Simulation summary

We ran DFT-LDA on a two-dimensional structure of Bi2Sb2SeS2Te3 and found that its VBM depth below vacuum is 5.66 eV.
When a two-dimensional structure of W2MoS3Se3 (uniaxial strain ε_yy = +3.6%, y in-plane and ⊥ shortest lattice vector) is calculated with GFN1-xTB (tight binding), the strain energy per atom is 11.14 meV/atom and the uniaxial stress as force per unit width (positive for tension) is 3.107 N/m.
We ran r2SCAN meta-GGA on cubic Zn3Sb2 (Pn-3m) (P = 1.5 GPa) and found that its theoretical band gap E_g is 0.00 eV.
We ran DFT-LDA on monoclinic CoCuAl5 (Cm) and found that its electronic density of states near the Fermi level (within about 0.2 eV) is 0.444 states/eV per atom.
We ran DFT (PBE) on tetragonal BaCrO2 (P4/mmm) (in the SrCrO2 lattice) and found that its net spin moment is 0.00 μB per atom.
We ran rev-vdW-DF2 on hexagonal MoSSe (P-6m2) and found that its directionally averaged hole effective mass (harmonic mean) is 0.850 m0.
We ran PBE+D3 on trigonal CdHgBe2S4 (P3m1) and found that its directionally averaged hole effective mass (harmonic mean) is 0.571 m0.
We ran r2SCAN+D3(BJ) on rhombohedral InGaSSe (R3m) and found that its unit cell dimension a is 3.805 Å, its length of lattice vector c is 24.30 Å, its D_calc is 4.833 g/cm3, its nearest-neighbor distance averaged over all atoms is 2.490 Å, its shortest Ga–X distance (X in the first shell) is 2.472 Å and its distance from Ga to its farthest first-shell neighbor is 2.614 Å.